First-principles data

[LDA] cubic FeZn6 (Fm-3m, cubic), no spin: D(E) averaged from about 0.4 eV below to about 0.4 eV above EF = 0.454 states/eV per atom
[r²SCAN-L] orthorhombic PdPtS4 (Pca2_1, orthorhombic): D(E) averaged from about 0.4 eV below to about 0.4 eV above EF = 0.666 states/eV per atom
[AM05] La6Bi3PSe2 (C2/m): D(E) averaged from about 0.4 eV below to about 0.4 eV above EF = 0.408 states/eV per atom
[GGA-PBEsol] rhombohedral Nb2IrCo (R-3m, rhombohedral) (remark: doubtful): D(E) averaged from about 0.4 eV below to about 0.4 eV above EF = 1.466 states/eV per atom
[LDA] Co2NiGa (P4/mmm), spins up-up-down-down: D(E) averaged from about 0.4 eV below to about 0.4 eV above EF = 1.470 states/eV per atom, maximum atom-resolved spin moment = 0.954 μ_B, relative energy vs. the run started with all spins parallel = 27.68 meV per Co atom
[r²SCAN] monoclinic TaMo3Se6Te2 (Cm, monoclinic), +2% uniaxial strain along [100]: D(E) averaged from about 0.4 eV below to about 0.4 eV above EF = 0.376 states/eV per atom
[r²SCAN] La6Zn4CdSi (Cmmm): D(E) averaged from about 0.4 eV below to about 0.4 eV above EF = 0.833 states/eV per atom, Hill shear modulus = 25.34 GPa, E_Hill = 65.27 GPa, isotropic Poisson ratio (VRH) = 0.288, longitudinal wave velocity of the polycrystalline aggregate = 3.661 km s⁻¹, transverse elastic wave velocity in the polycrystal = 1.999 km s⁻¹
[r²SCAN] trigonal NiSn4 (P3_121, trigonal), on the lattice of IrSn4: D(E) averaged from about 0.4 eV below to about 0.4 eV above EF = 0.425 states/eV per atom, Hill shear modulus = 26.04 GPa, E_Hill = 68.31 GPa, c11 = 94.06 GPa, c12 = 46.81 GPa, c13 = 39.28 GPa
[rev-vdW-DF2] monoclinic SnMo2S8 (C2/m, monoclinic): D(E) averaged from about 0.4 eV below to about 0.4 eV above EF = 0.451 states/eV per atom
[WC] Pt3O4 (Pm-3n), -1.5% uniaxial strain along [001] (remark: doubtful): D(E) averaged from about 0.4 eV below to about 0.4 eV above EF = 0.679 states/eV per atom
[HSE06+D3(BJ)] trigonal Zr2TiWS8 (P-3m1, trigonal): D(E) averaged from about 0.4 eV below to about 0.4 eV above EF = 0.178 states/eV per atom
[BEEF-vdW] triclinic Cd2GeSiAs4 (P1, triclinic): D(E) averaged from about 0.4 eV below to about 0.4 eV above EF = 0.211 states/eV per atom
[rev-vdW-DF2] Hf4ZrS9Te (P3m1), +1% biaxial strain in the (0001) plane, other dimensions held: D(E) averaged from about 0.4 eV below to about 0.4 eV above EF = 0.196 states/eV per atom, strain energy = 2.095 meV per atom, average in-plane normal stress (+ tensile, − compressive) = 1.441 GPa
[r²SCAN] orthorhombic Co7Ni5 (Pmm2, orthorhombic), +2% uniaxial strain along [001]: D(E) averaged from about 0.4 eV below to about 0.4 eV above EF = 0.972 states/eV per atom, spin polarisation in the vicinity of the Fermi level = -73.72 %, maximum atom-resolved spin moment = 1.908 μ_B
[HSE] trigonal Al9Y3N2 (P-3m1, trigonal), on the lattice of Al9In3N2: D(E) averaged from about 0.4 eV below to about 0.4 eV above EF = 0.352 states/eV per atom
[GGA-PBEsol] Hf3ZrRu4 (Pmmm): D(E) averaged from about 0.4 eV below to about 0.4 eV above EF = 0.304 states/eV per atom